With PW6B95-D3(BJ)//ωB97X-D3(BJ), we obtain for the gas-phase ligand exchange WCl6 + AlI3 → WCl5I + AlClI2 (remark: not checked against measurements) a reaction enthalpy at 298 K of -3.2 kJ/mol.
With ωB97M-V//ωB97X-D3(BJ), we obtain for the gas-phase ligand exchange WH2Cp2 + SiH2Cl2 → WHCp2Cl + SiH3Cl (remark: not checked against measurements) a reaction enthalpy at 298 K of 28.5 kJ/mol, a Gibbs energy of reaction at 100 °C and 1 bar of 29.6 kJ/mol, a Gibbs energy of reaction at 200 °C and 1 bar of 30.1 kJ/mol, a Gibbs energy of reaction at 300 °C and 1 bar of 30.5 kJ/mol and a Gibbs energy of reaction at 400 °C and 1 bar of 31.1 kJ/mol.
With CCSD(T)//ωB97X-D3(BJ), we obtain for the gas-phase silylation SiHCl3 + SiH2Cl2 → SiHCl2SiHCl2 + HCl (remark: not checked against measurements) a reaction enthalpy at 298 K of 100.0 kJ/mol.
With r²SCAN-D4//PBE0-D3(BJ), we obtain for the gas-phase reaction NbHCl4 → NbCl3 + HCl (remark: not checked against measurements) a reaction enthalpy at 298 K of 184.0 kJ/mol.